DFT results

A V_{O}-N_{O} pair in IGZO (InGaZnO4) in P2/m (with its cations ordered, on the O site with 2 Ga + 2 Zn neighbours at a mean 1.99 Å and the O site with 2 Ga + 2 Zn neighbours at a mean 2.03 Å, net spin 1 μB at charge 0 and 0 μB at charge -1) was studied in DD-r2SCAN (remark: one charge is never the lowest (negative U); such values missed their lab check), where its reorganization energy in charge state 0, from the optimized geometry of charge state -1 equals 1.21 eV, its HR factor, q = 0, starting at the q = -1 geometry equals 53, its effective phonon energy ħΩ in charge state 0, along the 0/-1 configuration coordinate equals 19 meV, its reorganization energy in charge state -1, from the optimized geometry of charge state 0 equals 1.00 eV, its HR factor, q = -1, starting at the q = 0 geometry equals 39 and its effective phonon energy ħΩ in charge state -1, along the 0/-1 configuration coordinate equals 21 meV. The Li_{i} defect in zinc-blende indium phosphide in F-43m was studied in DD-RSH-CAM (remark: a lower state may be missing; this method missed its lab check), where its highest thermodynamically stable charge state equals 1 e and its lower limit of the stable charge states equals 0.00 e. Within HSE06, the N_{B} defect in zinc-blende boron nitride (in its lowest form at each charge) (remark: not checked against measurements) is found to have a minimum principal component of the elastic dipole tensor, charge state +1, Fermi level at the valence band maximum (positive for expansion) of -4.1 eV, an intermediate principal value of the force dipole tensor (elastic dipole, positive for dilation of the crystal) in the +1 charge state, E_F at the valence band top of -4.1 eV and a largest elastic dipole eigenvalue at charge +1, Fermi energy at the valence-band maximum (positive if the lattice expands) of 18.4 eV. [Fe(C6H5N3)(OH)(H2O)4]²⁺ dissolved in water (octahedral, sextet, ligand bound by 1 ring N, protonated at ring N; ligand, in any protonation state: benzotriazole) was studied in B3LYP-D4/C-PCM with 12 explicit outer waters (remark: a structure keeps a stray imaginary mode), where its avg. d(Fe–N_ring) equals 2.139 angstrom, its average Fe–O(hydroxide) bond length equals 1.867 angstrom, its average Fe–O_w bond distance equals 2.100 angstrom, its count of donated hydrogen bonds to outer-sphere water equals 9 and its hydrogen-bond number N_HB (donor: outer waters, acceptor: solute) equals 2. Within r2SCAN-D4//ωB97X-D3(BJ), the gas-phase ion-pair formation e⁻ + Ir(SiH3) → Ir⁻ + SiH3⁺ + e⁻ (remark: not checked against measurements) is found to have a thermochemical onset at 0 K of 9.89 eV. gaseous RhBr⁻ (anion of: rhodium monobromide) was studied in ωB97M-V//ωB97X-D3(BJ), where its ground-state 2S + 1 value equals 2. Within HSE06, a vacancy of O next to interstitial H in α-quartz SiO2 in P3221 (charge 0, spin 1/2, about C1 symmetry) (remark: this charge is never the stable one) is found to have a total hydrogen spin population of 0.00 electrons, a total oxygen spin population of 0.36 electrons and a total silicon spin population of 0.64 electrons. Within r2SCAN-D4//ωB97X-D3(BJ), the gas-phase dissociative electron attachment e⁻ + SiCl2(OiPr) → SiCl(OiPr)⁻ + Cl (remark: not checked against measurements) is found to have a thermochemical onset at 0 K of 2.42 eV.